Simulation summary

An F atom (bonded to Mo; one of 3 alike) of intact adsorbed MoF6 on F-terminated amorphous HfO2 (6.7 F nm⁻²) (adsorption density 0.84 nm⁻²) was studied in r2SCAN ΔSCF on r2SCAN+rVV10 geometries (remark: its lab check passed, but had no case like this; one small patch, and a learned potential made the glass; the surface is metastable, as it has a lower form; a bond of the surface opens; less sure, as electrons probably drifted into a level that the hole pulls down), where its F 1s core-level binding energy (CLBE, from the surface's pre-adsorption vacuum level, aligned to one measured peak) equals 690.63 eV.